Calculated properties

compound & system & functional & remark & binding energy Eb of the carbon 1s level with respect to the vacuum level of the surface without adsorbates (calibrated to one measured line) [eV] \\
\hline
α-cristobalite SiO2(101) with 4.9 single silanols per nm² & C atom (in C7H19HfN2O; bonded to 3 H and C; one of 2 alike) of the adsorbed product of the step O-Hf(NEtMe)3* + MeOH → O-Hf(NEtMe)2(OMe)* + HNEtMe (earlier: Hf(NEtMe)4 binds at O-H and loses NEtMe as HNEtMe), coverage 0.61 per nm² & r²SCAN ΔSCF on r²SCAN+rVV10 geometries & its lab check passed, but had no case like this; the product may have lower forms & 289.65 \\